DFT results

| Formula | Symmetry | System | Theory | Result |
|---|---|---|---|---|
| In2Cu3ScO6 | C2/m, monoclinic | biaxially strained by +1.2% in the (001) plane | PBEsol | energy relative to the unstrained structure 1.974 meV per atom; average of the two in-plane principal stresses (tension taken as positive) 2.179 GPa |
| Ni4SiGe3 | Pmn21, orthorhombic | under uniaxial strain of -3% in the [001] direction | PET-OMat-S (machine-learned potential) | energy relative to the unstrained structure 3.268 meV per atom; σ_uniaxial (tensile > 0) -2.515 GPa |
| In2Si2O7 | C2/m, monoclinic | biaxially strained by -3% in the (100) plane | PET-OMat-S (machine-learned potential) | energy relative to the unstrained structure 15.80 meV per atom; average of the two in-plane principal stresses (tension taken as positive) -6.946 GPa |
| beta-Ge3N4 | P63/m | -1.6% uniaxial strain along [0001] | PBE | energy relative to the unstrained structure 3.709 meV per atom; σ_uniaxial (tensile > 0) -5.888 GPa |
| I2O5 | P21/c, monoclinic | biaxially strained by +1.5% in the (010) plane | MACE-MPA-0 (machine-learned potential) | energy relative to the unstrained structure 1.071 meV per atom; average of the two in-plane principal stresses (tension taken as positive) 0.653 GPa |
| MoW3O12 | I4mm, tetragonal | biaxially strained by -2% in the (001) plane | PBEsol | energy relative to the unstrained structure 15.75 meV per atom; average of the two in-plane principal stresses (tension taken as positive) -8.636 GPa |
| InLiO2 | I41/amd, tetragonal | (001) biaxial strain, ε∥ = +3%, ε⊥ = 0 | PBEsol | energy relative to the unstrained structure 17.20 meV per atom; average of the two in-plane principal stresses (tension taken as positive) 8.144 GPa |
| SiGe | R-3m, rhombohedral | under uniaxial strain of +1% in the [11-20] direction | PBEsol | energy relative to the unstrained structure 0.942 meV per atom; σ_uniaxial (tensile > 0) 1.388 GPa |